DFT results

Within r2SCAN+rVV10, a free-standing (100) film of 6 cation layers cut from antipolar orthorhombic (Pbca) HfO2 (indexed on a 10.0 × 5.2 × 5.0 Å cell, with 1 HCl taken up on each face per 26 Å² cell) (remark: not checked against measurements) is found to have an effective coordination number (ECoN) of cation layer 1, counted from the surface (average of the two surfaces) of 6.0, an effective coordination number (ECoN) of cation layer 2, counted from the surface (average of the two surfaces) of 6.8 and an effective coordination number (ECoN) of cation layer 3, counted from the surface (average of the two surfaces) of 6.9. a freestanding (100)-oriented antipolar Pbca ZrO<sub>2</sub> thin film with a thickness of 6 cation layers (Miller indices referred to a 10.1 × 5.3 × 5.1 Å cell, 1 NH<sub>3</sub> adsorbed per 27 Å² surface cell on each side) was studied in r2SCAN+rVV10 (remark: not checked against measurements), where its effective coordination number (ECoN) of cation layer 1, counted from the surface (average of the two surfaces) equals 6.0, its effective coordination number (ECoN) of cation layer 2, counted from the surface (average of the two surfaces) equals 6.8 and its effective coordination number (ECoN) of cation layer 3, counted from the surface (average of the two surfaces) equals 6.9. Within r2SCAN+rVV10, a vacuum-separated Hf<sub>0.5</sub>Zr<sub>0.5</sub>O<sub>2</sub> (100) slab containing 6 cation layers and constructed from the monoclinic structure (space group P21/c) (ordered in alternate Hf and Zr planes, surface peroxide formed by adding 1 O per face to a 27 Å² cell) (remark: not checked against measurements) is found to have a layer-resolved ECoN, cation layer 1 from the higher-E<sub>vac</sub> surface of 5.9, a layer-resolved ECoN, cation layer 2 from the higher-E<sub>vac</sub> surface of 6.7, a layer-resolved ECoN, cation layer 3 from the higher-E<sub>vac</sub> surface of 6.8, a layer-resolved ECoN, cation layer 4 from the higher-E<sub>vac</sub> surface of 6.8, a layer-resolved ECoN, cation layer 5 from the higher-E<sub>vac</sub> surface of 6.7 and a layer-resolved ECoN, cation layer 6 from the higher-E<sub>vac</sub> surface of 6.2.